m-hafnium oxide, N<sub>i</sub>, total magnetic moment 1 μB for q = -2 and 0 μB for q = -3; HSE06 (remark: one charge is never the lowest (negative U); the same atoms are lower as another defect; the host also self-traps holes; such energies were too low in their lab check); vertical emission energy if radiative (hole capture at charge -3): 1.28 eV; vertical photoionization energy (hole release from charge -2): 4.92 eV